Q: What does PBEsol give for CdHf2 in I4/mmm?
A: The formation enthalpy is -0.11 eV per atom.

Task: estimate the PBE result for RuHf4N5 in I4/mmm.
Answer: formation enthalpy -1.34 eV per atom

Q: What does PBE give for TaTi2C2N in I4mm (remark: doubtful: it includes the strain energy of another functional's geometry)?
A: The formation enthalpy is -1.09 eV per atom.

Q: What does r2SCAN give for LaGeNO2 in Pmma?
A: The formation enthalpy is -2.06 eV per atom.

Q: What does rev-vdW-DF2 give for AlCrCl6 in R3?
A: The formation enthalpy is -1.50 eV per atom.

Task: estimate the MACE-MPA-0 (machine-learned potential) result for Mg6ZnS7 in R-3m.
Answer: formation enthalpy -1.29 eV per atom

Q: What does PBE give for WGeSiS6 in P2?
A: The formation enthalpy is -0.20 eV per atom.

Task: estimate the r2SCAN result for C7Si in P3m1.
Answer: formation enthalpy 0.34 eV per atom

Task: estimate the LDA result for Zn6SSe5 in P3m1.
Answer: formation enthalpy -0.64 eV per atom

Task: estimate the PW91 result for KLiTaNbO6 in R3 (remark: doubtful: it includes the strain energy of another functional's geometry).
Answer: formation enthalpy -2.66 eV per atom

Task: estimate the revPBE+D3(BJ) result for BiLiO2 in P4mm.
Answer: formation enthalpy -1.46 eV per atom

Task: estimate the PW91 result for ordered Sr0.5Ca0.5ZrO3 in P4/mmm (remark: doubtful: it includes the strain energy of another functional's geometry).
Answer: formation enthalpy -3.30 eV per atom